Simulation summary

Crystal; Space group; System; Functional; Remark; Surface energy [J/m²]
Ag(HF)(NO3); P212121; (101) surface plane; DFT-r2SCAN; -; 0.2
potassium thallium bismuth fluoride (K2TlBi2F10); P4/m; (121) surface plane; DFT-r2SCAN; -; 0.2
Be2Sc2CO3(001) surface; P21; -; DFT-r2SCAN; may be polar; 1.4
cesium tin telluride (Cs4SnTe4); P-43m; (310) surface plane; r2SCAN+rVV10; -; 0.1
calcium titanium technetium oxide (Ca2TiTcO6); P21/c; (112) surface plane; DFT-r2SCAN; -; 1.4
Ca3InSbTe3(100) surface; Pm-3m; -; r2SCAN+rVV10; -; 0.5
V3Tc3MnRu; R3m; (10-14) surface; r2SCAN+rVV10; -; 3.4
potassium strontium cadmium antimonide (K2SrCdSb2); Pmc21; (010) surface plane; r2SCAN+rVV10; -; 0.3
zirconium iridium silicide (Zr4IrSi4); C2/m; (112) surface plane; DFT-r2SCAN; -; 1.9
K2Na2VMo3O12(112) surface; P4mm; -; DFT-r2SCAN; -; 0.9
MnTc3O8; C222; (010) surface; DFT-r2SCAN; -; 1.0
SnNb2SbO7F; P21; (100) surface; DFT-r2SCAN; perhaps lowered by a distortion; 0.7